Simulation summary

crystal  system  functional  remark  Y segregation energy relative to the slab centre (negative if favourable) [eV per Y]
a free-standing (111) film of 6 cation layers cut from cubic (fluorite, Fm-3m) CeO2  1×2 cell, bare, doped with 2 Y for Ce and 1 O vacancy per 102 Å² cell, dopants in the second cation layer  LDA on r2SCAN+rVV10 geometries  the same calculation in r2SCAN+rVV10 missed its lab check  -0.135
a free-standing (0001) film of 7 cation layers cut from wurtzite (P63mc) AlN  2×2 cell, with 3 × (OH⁻ added on the positive face and H⁺ added on the negative face), doped with 1 Y for Al per 33 Å² cell, dopants in the outermost cation layer at the polarization's positive face  PBEsol on r2SCAN+rVV10 geometries  the same calculation in r2SCAN+rVV10 missed its lab check; includes a lasting rearrangement of the host  -3.328
free-standing ZrO₂ slab (parent phase: monoclinic P21/c, orientation: (1̄11), cation layers: 6)  2×1 cell, bare, 2 Y and 1 V_O per 89 Å² cell with Y substituted for Zr, dopants in the outermost cation layer  r2SCAN on r2SCAN+rVV10 geometries  the same calculation in r2SCAN+rVV10 missed its lab check  -1.064
free-standing 6-cation-layer (0001) slab of hexagonal P-3m1 La₂O₃  bare (2×2) cell, 1 Y_La per 53 Å², dopants in the outermost cation layer, indexed on a 3.9 × 3.9 × 6.1 Å cell  PBEsol on r2SCAN+rVV10 geometries  the same calculation in r2SCAN+rVV10 missed its lab check  0.291
a free-standing (100) film of 6 cation layers cut from polar orthorhombic (Pca21) Hf0.5Zr0.5O2  polar axis c, Hf and Zr in alternate planes, 1×2 cell, bare, doped with 1 Y for Hf and 1 interstitial H per 51 Å² cell, dopants in the outermost cation layer at the face with the lower vacuum level before doping  r2SCAN+rVV10  this method missed its lab check; the doped film is only metastable; the doped film is only metastable with the dopants in the middle  -1.694